The neutral V_O defect in LiZnTi4O8 (lithium zinc titanium oxide) in F-43m was studied in r2SCAN, where its vacancy-induced change in total magnetic moment equals -1.3 μ_B.
The neutral V_In defect in In2NiPt2SbZr3 in Imm2 was studied in r2SCAN, where its vacancy-induced change in total magnetic moment equals 0.00 μ_B.
The neutral V_O defect in CdO6PbTe in P312 was studied in r2SCAN, where its vacancy-induced change in total magnetic moment equals 0.00 μ_B.
Within r2SCAN+rVV10, the neutral V_Zn defect in CdH2Rb2Te2Zn in P21/m is found to have a vacancy-induced change in total magnetic moment of 0.00 μ_B.
Within r2SCAN, the neutral V_O defect in Al5AsO10 in P1 is found to have a vacancy-induced change in total magnetic moment of 0.00 μ_B.
Within r2SCAN, a neutral O vacancy in LaMnHfTiO6 in P2/c is found to have a vacancy-induced change in total magnetic moment of 0.00 μ_B.
The neutral V_Se defect in AgAlAs2Ca3Se2 in P2/m was studied in HSE06, where its vacancy-induced change in total magnetic moment equals 0.00 μ_B.
Within PBEsol, the neutral V_O defect in Pr2PdSnO7 (praseodymium palladium tin oxide) in Imma (remark: 4f moments left out) is found to have a vacancy-induced change in total magnetic moment of 0.00 μ_B.
A neutral Cu vacancy in CsThCuPo3 in Cmcm was studied in r2SCAN+rVV10, where its vacancy-induced change in total magnetic moment equals 0.00 μ_B.
Within r2SCAN+rVV10, the neutral V_Sb defect in Bi2SbTe3 in P-3m1 is found to have a vacancy-induced change in total magnetic moment of 1.68 μ_B.
Within r2SCAN, the neutral V_O defect in KNbO6Te in P312 is found to have a vacancy-induced change in total magnetic moment of 0.00 μ_B.
The neutral V_Bi defect in AgAlBiCaY4 in Ima2 was studied in r2SCAN, where its vacancy-induced change in total magnetic moment equals 0.00 μ_B.
Within r2SCAN, the neutral V_Pt defect in Li-Th-Pt compound Li2ThPt3 in P6/mmm is found to have a vacancy-induced change in total magnetic moment of 0.00 μ_B.
The neutral V_Cd defect in ordered CdSe0.25S0.75 in Pmn21 was studied in r2SCAN+rVV10, where its vacancy-induced change in total magnetic moment equals 0.00 μ_B.
Within r2SCAN+U, the neutral v_V defect in O8P2V3 in P4332 is found to have a vacancy-induced change in total magnetic moment of 2.23 μ_B.
The neutral V_O defect in Na12BiNb3O16 (sodium bismuth niobium oxide) in R3m was studied in r2SCAN, where its vacancy-induced change in total magnetic moment equals 0.00 μ_B.
A neutral O vacancy in TlSrVO5 in C2/c was studied in r2SCAN, where its vacancy-induced change in total magnetic moment equals 0.00 μ_B.
A neutral O vacancy in Pt3Sc4GeO14 in R-3m was studied in r2SCAN, where its vacancy-induced change in total magnetic moment equals 0.00 μ_B.
Within r2SCAN+D4, the neutral V_S defect in ordered W0.75Mo0.25S2 in P-6m2 is found to have a vacancy-induced change in total magnetic moment of 0.00 μ_B.
Within r2SCAN, the neutral V_O defect in Ba8BiO24W3Zn4 in Pm-3m is found to have a vacancy-induced change in total magnetic moment of 0.00 μ_B.
The neutral V_S defect in bismuthinite (Bi2S3) was studied in r2SCAN+rVV10, where its vacancy-induced change in total magnetic moment equals 0.00 μ_B.
Within r2SCAN, the neutral V_Cu defect in BaCuGaNa2Si3 in Pmn21 is found to have a vacancy-induced change in total magnetic moment of 0.00 μ_B.
Within r2SCAN, a neutral Sn vacancy in Pd2Sn in Pnma is found to have a vacancy-induced change in total magnetic moment of 0.00 μ_B.
The neutral v_O defect in KNiVO4 (potassium nickel vanadium oxide) in R-3 was studied in r2SCAN+U, where its vacancy-induced change in total magnetic moment equals 0.00 μ_B.
Within r2SCAN, the neutral V_N defect in Hf3TaN2 (hafnium tantalum nitride) in Cmcm is found to have a vacancy-induced change in total magnetic moment of 0.00 μ_B.
The neutral V_O defect in Cu3Ti3O8 (copper titanium oxide) in P4332 was studied in r2SCAN, where its vacancy-induced change in total magnetic moment equals 0.00 μ_B.
Within r2SCAN+rVV10, the neutral V_Se defect in AcAsSe4Sr4 in P4/nmm (remark: unsure) is found to have a vacancy-induced change in total magnetic moment of 0.00 μ_B.
A neutral N vacancy in RbB4CN3 in Pmma was studied in r2SCAN, where its vacancy-induced change in total magnetic moment equals 1 μ_B.
The neutral V_N defect in NiWN2 (nickel tungsten nitride) in P63/mmc was studied in r2SCAN, where its vacancy-induced change in total magnetic moment equals 0.75 μ_B.
A neutral N vacancy in B11C12N9 in Fmm2 was studied in r2SCAN, where its vacancy-induced change in total magnetic moment equals 1 μ_B.
The neutral V_N defect in LiN4Si6 in Cc was studied in r2SCAN, where its vacancy-induced change in total magnetic moment equals 0.00 μ_B.
The neutral V_Se defect in YGaSe2 (yttrium gallium selenide) in R-3m was studied in r2SCAN+rVV10, where its vacancy-induced change in total magnetic moment equals 0.00 μ_B.